Simulation summary

| compound | space group | method | result |
|---|---|---|---|
| HfRh6Zn5 | Cmmm, orthorhombic | r²SCAN | color coordinate L* 76; a* value 0.00; b* coordinate in CIELAB colour space 1; CIELAB chroma 1 |
| Rb2CrNpSe4 | P2/m, monoclinic | r2SCAN+rVV10 | magnetic moment 0.88 μ_B/atom |